Task: estimate the PBEsol result for substitutional Fe on the Ge site in Ti5Ge3 (P6_3/mcm) (1 out of 12).
Answer: substitution energy E_sub 2.05 eV

Task: estimate the r²SCAN result for substitutional F on the O site in Pb2OClI (C2/m) (1 out of 6) (remark: doubtful).
Answer: substitution energy E_sub -0.15 eV